Computed values

transition state of the gas-phase protolysis MnCp2 + HCOOH → Mn(HCOO)Cp + CpH, sextet path by ωB97X-D3(BJ) => bond-breaking Mn···C distance 2.41 angstrom, Mayer bond order for the Mn-C bond being cleaved 0.73, bond-breaking H···O distance 1.26 angstrom, Mayer bond order for the H-O bond being cleaved 0.43, interatomic distance R(Mn-O) of the incipient bond 2.05 angstrom, Mn–O Mayer bond order (forming bond) 0.38